Calculations on LiCoAs [P4/nmm] with PBE yield a density of states within about 0.2 eV of the Fermi level of 0.776 states/eV per atom.
With PBE, we obtain for NaAgCl₂ [P2/m] a lattice constant a of 6.838 Å, a lattice constant b of 4.018 Å and a lattice constant c of 9.813 Å.
With PBEsol, we obtain for AgZn2 [P63/mmc] a volume of 14.7 Å³ per atom.
With r2SCAN, we obtain for Nb substituting for Ta (site 1 of 2) in Ta2WMoSi8 [Cmm2] (16.7% Nb) a density of states within about 0.4 eV of the Fermi level of 0.226 states/eV per atom.
With PBE+D3(BJ), we obtain for a sheet of CdI2-type MgI₂ (layer count 1) an ionization potential of 6.35 eV.
Calculations on a neutral tin vacancy (V(Sn)) in SnSiO₄ [I4₁/amd] (simulation box of 36 atoms) with PBEsol yield a net spin moment of the cell of 4 μB and a largest spin moment on one atom of 0.427 μB.
With PBEsol, we obtain for an aluminum atom occupying a germanium lattice site (Al(Ge)) (site 2 of 2) in Ge₃SiO₈ [C2] (1 of 6 replaced) a net spin moment of the cell of 1 μB and a largest spin moment on one atom of 0.150 μB.
With LDA, we obtain for Sn3Ge3Se2STe3 [Cm] a formation energy of -0.32 eV per atom.
With HSE06@PBE, we obtain for In₃Al₂As₅ (100) [Imm2] (film thickness 6.3 Å) an electron affinity of 4.51 eV.
With r²SCAN+D3(BJ), we obtain for an antimony atom occupying a selenium lattice site (Sb(Se)) in Li₄PbSe₂I₂ [P4/mmm] (x_Sb = 25%) a net spin moment of the cell of 1 μB and a largest spin moment on one atom of 0.250 μB.
With r2SCAN, we obtain for a sheet of CdP2SnS6 [R-3] (3 layers) (remark: doubtful: it includes the strain energy of another functional's geometry) a cleavage energy of 0.03 J/m².
With r2SCAN, we obtain for InGa₂P₃ (101̄0) [P6₃mc] (film thickness 6.8 Å) an ionization potential of 5.32 eV.
Calculations on CeRuPO (100) [P4/nmm] (film thickness 7.9 Å) with PBEsol yield a mean distance to the nearest neighbour of 2.255 Å, a distance between the film's outermost nuclei of 5.982 Å and a shortest distance between two atoms of 2.199 Å.
Calculations on an antimony atom occupying a selenium lattice site (Sb(Se)) in Sn₂S₃Se [Ima2] (1 of 4 replaced) with PBEsol yield a lattice constant a of 7.408 Å, a lattice constant b of 10.64 Å, a lattice constant c of 7.283 Å, a mean distance from the doped site to its 3 nearest neighbours of 2.983 Å and a change in volume per atom of -0.158 %.
Calculations on a copper atom occupying a zinc lattice site (Cu(Zn)) in MgZnSSe [Pmm2] (1 of 8 replaced) with PBE yield a lattice constant a of 4.030 Å, a lattice constant b of 4.055 Å, a lattice constant c of 5.692 Å, a mean distance from the doped site to its 4 nearest neighbours of 2.400 Å and a change in volume per atom of -0.503 %.
With LDA, we obtain for a lead atom occupying a tin lattice site (Pb(Sn)) in Li₂AgSn [Fm3̄m] (1 of 8 replaced) a density of states within about 0.4 eV of the Fermi level of 0.277 states/eV per atom.
With PBE, we obtain for Pt₃Au (111) [Pm3̄m] (film thickness 4.6 Å) a surface energy of 1.28 J/m².
Calculations on an aluminum atom occupying a silicon lattice site (Al(Si)) in K₂PbSiTe₄ [C2/m] (x_Al = 25%) with LDA yield a density of states within about 0.4 eV of the Fermi level of 0.480 states/eV per atom.
With LDA, we obtain for a sheet of PbBrI [P3m1] (3-layer slab) a theoretical smallest direct gap of 2.072 eV.
With PBEsol+D3, we obtain for zinc-blende ZnS (110) [F4̄3m] (film thickness 7.7 Å) a surface energy of 0.82 J/m².
Calculations on wurtzite InP (101̄0) [P6₃mc] (film thickness 10.7 Å) with PBE+D3 yield an electron affinity of 3.93 eV. Experimentally, InP (F-43m) has an electron affinity of 4.5 eV.
With HSE06@PBE, we obtain for the (010) surface of In2O3 [Pbcn] (8.4 Å film) an ionization potential of 7.64 eV. In experiments on In2O3 (Ia-3), the ionisation energy is 8.15 eV.
Calculations on Na₂Au₃ (100) [Immm] (film thickness 4.8 Å) with PBE+D3(BJ) yield a theoretical band gap of 0.00 eV.
With PBE, we obtain for LaNiZn (101̄0) [P6̄2m] (film thickness 12.6 Å) a density of states within about 0.2 eV of the Fermi level of 0.827 states/eV per atom.